Pb replacing Hf (Pb(Hf)) in baddeleyite-type HfO2 (in its lowest form at each charge) was studied in HSE06 (remark: not checked against measurements), where its relaxation volume (charge +1, Fermi level at the valence band top) equals 5.0 Å³ and its relaxation volume (charge +1, Fermi level at the conduction band bottom) equals 5.0 Å³.
Hg replacing Al (Hg(Al)) in 2H-AlN (in its lowest form at each charge) was studied in r2SCAN (remark: not checked against measurements), where its relaxation volume (charge 0) equals 11.1 Å³, its slope of the formation energy with tensile biaxial strain in the (001) plane (charge 0) equals -258 meV/% and its slope of the formation energy with tensile strain under uniaxial stress along [100] (charge 0) equals -92 meV/%.